First-principles data

Al5Bi3O12 (Ia-3d) by r²SCAN with HSE06 band edges -> p-type limit of EF − EV 0.47 eV, n-type doping limit below the CBM 1.88 eV
Al4C2SSe (I-4) by r²SCAN with HSE06 band edges -> p-type limit of EF − EV 1.12 eV, n-type doping limit below the CBM -0.89 eV
ferroelectric orthorhombic HfO2, Ti-on-Hf substitution by r²SCAN with HSE06 band edges (remark: further charges may be stable) -> emission bandwidth at room temperature for hole capture by a center of charge -1 0.64 eV
rock-salt ScSe (Fm-3m) by r2SCAN -> E_f -1.80 eV atom⁻¹